Simulation summary

Within revTPSS, TlAlMo2O8 (P-3m1) (remark: doubtful: it includes the strain energy of another functional's geometry) is found to have an E_f of -2.01 eV per atom.
Within hybrid DFT (HSE06), huntite-type TbAl3B4O12 (remark: doubtful) is found to have a calculated largest gap near EF of 6.364 eV.
SrPb2O2Br2 (P-1) was studied in rev-vdW-DF2, where its mean atomic volume equals 25.8 Å³ per atom.
Ca3NiAl3Si2 (P-62m) was studied in PET-OMat-S (machine-learned potential), where its GH equals 56.23 GPa, its Young's modulus E in the Hill approximation equals 132.5 GPa, its elastic stiffness constant C11 equals 131.1 GPa, its elastic stiffness constant C12 equals 30.78 GPa, its elastic stiffness constant C13 equals 40.74 GPa and its elastic stiffness constant C33 equals 131.6 GPa.